First-principles data

Q: What does PBEsol give for H_i^{0} in ordered ZnS0.5Te0.5 (space group P3m1, trigonal) (36-atom supercell)?
A: The calculated HOMO-LUMO energy gap ΔE_HL is 0.000 eV.

Task: estimate the PBEsol result for wurtzite GaAs(10-10) surface (17.5 Å thin film).
Answer: electron affinity 4.3 eV
When GaAs (cubic, F-43m) is measured, the electron affinity is 4.07 eV.

Q: What does HSE06@PBE give for the (11-20) surface of MgGeN2 (space group P3m1) (4.8 Å film)?
A: The ionization energy is 6.1 eV.

Task: estimate the PBEsol result for Mo2Co2NiSi4 (space group P3m1, trigonal).
Answer: bulk modulus B_0 203 GPa

Q: What does PBE+D3(BJ) give for WSeS (space group P-3m1)?
A: The cell length a is 3.215 Å, the c-axis length is 12.47 Å, the mass per unit volume is 8.769 g/cm³, the mean NN distance is 2.452 Å and the mean layer spacing is 6.237 Å.

Task: estimate the AM05 result for Li2ClF(110) surface (space group P4/mmm, tetragonal) (21.2 Å thin film).
Answer: calculated lowest direct bandgap 6.578 eV

Task: estimate the r2SCAN result for Te_As (5-fold site) in WMoP2As2 (space group Cm, monoclinic) (dopant: Te, 12.5%).
Answer: average DOS within approximately ±0.4 eV of the Fermi level 0.240 states/eV per atom

Task: estimate the HSE06 result for a sheet of BiSbSeTe2 (space group R3m) (2 layers) (remark: doubtful).
Answer: ionization energy 5.0 eV

Q: What does optB88-vdW give for Zn_Tl in NaTlIn2C2 (space group P-6m2, hexagonal) (on 1 of 4 sublattice sites)?
A: The average DOS within approximately ±0.4 eV of the Fermi level is 0.278 states/eV per atom.

Task: estimate the PBE result for ScGeSbTe4 (space group Cm).
Answer: calculated energy band gap 0.0 eV

Task: estimate the PBE result for ordered Ta0.5Nb0.5P (space group Pmm2, orthorhombic).
Answer: average DOS within approximately ±0.4 eV of the Fermi level 0.246 states/eV per atom

Q: What does PBEsol give for CaMn2Se4 (space group Fd-3m, cubic) (remark: not the ground state)?
A: The average DOS within approximately ±0.4 eV of the Fermi level is 0.532 states/eV per atom, the near-E_F spin polarization is 73.80 % and the maximum local spin moment is 3.768 μB.

Q: What does PET-OMAD-S (machine-learned potential) give for Mg_i^{0} in Mg3Sb2 (space group P-3m1, trigonal) (-1.5% biaxial (0001) strain, 45-atom supercell, Mg-rich conditions)?
A: The ΔE_f is 0.4 eV.

Q: What does PBE give for Cl_Te (site 1 of 3) in a sheet of BiSb3S3Te3 (on 1 of 6 sublattice sites) (remark: doubtful)?
A: The work function is 4.1 eV.

Task: estimate the rVV10 result for Sb_Te (site 5 of 7) in W2Mo2SeTe7 (space group Pm, monoclinic) (on 1 of 14 sublattice sites).
Answer: substitution energy 0.7 eV

Q: What does PBEsol give for Zr2Ga(101) surface (space group I4/mcm, tetragonal) (6.3 Å thin film)?
A: The work function is 3.7 eV.